We ran r2SCAN+U on FeB₂O₄ [C2] and found that its largest atom-resolved magnetic moment is 3.38 μB, its magnetization is 0.00 T and its energy change from FM to the most stable non-FM ordering is -4 meV per magnetic atom.
When SrSn₂P₂ [P6₃/mmc] is calculated with r2SCAN, the density is 4.06 g/cm³, the energy above the convex hull of competing phases is 48 meV per atom and the E_coh is 3.57 eV atom⁻¹.
We ran r2SCAN on La₂CrO₆ [C2/c] and found that its density is 5.51 g/cm³, its energy above the convex hull of competing phases is -101 meV per atom and its E_coh is 6.19 eV atom⁻¹.
When RaVF6 [R-3m] is calculated with the filling of voids (a learned potential's choice of filling), the inserted Li per f.u. is 1.